Calculated properties

MACE-MPA-0 (machine-learned potential) run on MgNiO₂ in No. 141 (remark: not the ground state) finished: mean atomic volume = 9.6 A^3/atom